DFT results

When an O atom (bonded to 3 In and 1 Zn at 2.03 to 2.37 Å) in a-In–Ga–Zn–O with cation ratio In:Ga:Zn = 10:1:1 (defect-free, melt-quenched sample 5) is calculated with r2SCAN with semicore states (remark: such values missed their lab check; a learned potential made the glass), the ¹⁷O QCC (C_Q) is 2.43 MHz.
We ran r²SCAN on a silicon–zirconium defect pair (SiAl–ZrAl) in aluminum nitride (charge 0, C1 symmetry, atom: the defect's Si, with 4 N as neighbours) and found that its Einstein frequency along the stiffest axis (all other atoms fixed) is 607 cm⁻¹, its single-atom vibrational frequency along the axis of intermediate stiffness with all other atoms frozen is 543 cm⁻¹ and its single-atom vibrational frequency in the softest direction with all other atoms frozen is 522 cm⁻¹.
When an O atom (bonded to 3 In and 1 Zn; 2.73 Å from the defect) at an O vacancy holding one H (charge -1; as H on metal; the missing O was bonded to 3 In and 1 Zn; nearest metals In at 2.2 Å, In at 2.2 Å, Zn at 2.3 Å, In at 2.3 Å and In at 3.1 Å) in amorphous oxide of In and Zn in the atomic ratio 1:2 is calculated with LAK on r2SCAN geometries (remark: such values missed their lab check; a learned potential made the glass; it may ionize in a larger cell; metals trap two of the electrons, and in HSE06 such forms are almost never as stable as charge +1), the ¹⁷O QCC (C_Q) is -1.52 MHz.
We ran PBEsol on r2SCAN+rVV10 geometries on a polar Pca2_1 Hf₀.₅Zr₀.₅O₂(001) slab between the Ti faces of two TiN(111) electrodes shorted together (8 cation planes thick, ordered alloy, rock-salt TiN strained to fit the film, single domain, polarization counted from cubic fluorite, with Al in place of all the outermost cations and 1/2 O removed for each outermost cation at its top interface, polarized toward the top interface) (remark: not checked against measurements; an interface reacted) and found that its out-of-plane electric field Ez inside the film (negative if antiparallel to P) is -1.5 MV/cm.
When an indium–lithium defect pair (InGa–LiGa) in gallium(III) nitride (charge 0, spin 1, about C1 symmetry, nucleus: N with 3 Ga at 1.94 to 1.95 Å and 1 Li at 2.24 Å, 3.55 Å from the atom with the most spin) is calculated with PBEsol on HSE06 geometries, the ¹⁴N isotropic hyperfine coupling constant is 7.44 MHz, the axial part b of the ¹⁴N hyperfine interaction (A∥ = a_iso + 2b) is 10.6 MHz, the e²Qq/h (¹⁴N) is 1.47 MHz and the spin density integrated over the atom's Voronoi cell is 0.481 electrons.
We ran rev-vdW-DF2 on the band of the Si-O stretch of O bonded to Si and two Zr (mixed with the skeletal bend at Si bonded to three C and O; one mode per cell) at the reacting site after the step O-H* + SiMe3(NMe2) → O-SiMe3* + HNMe2 on hydroxylated m-ZrO₂(001) surface at a bridging OH coverage of 7.5 nm⁻² (1.1 nm² per periodic cell) (remark: not checked against measurements; the product may have lower forms) and found that its IR band intensity per simulation cell (electric field along the surface normal) is 180 km/mol.
When migration of the silver interstitial in cubic zinc sulphide (path: the lowest for long-range travel, charge +1) is calculated with HSE (remark: an unconfirmed saddle; not checked against measurements), the barrier height for migration is 0.26 eV.
When the gas-phase dissociation Cr(CO)4(NCMe)⁺ → Cr(CO)3(NCMe) + CO⁺ (NCMe: acetonitrile) is calculated with ωB97M-V//ωB97X-D3(BJ) (remark: not checked against measurements; far from the other functionals; the double hybrid and the other functionals disagree; a ground state's spin is unsure), the ΔE of dissociation at 0 K is 9.18 eV.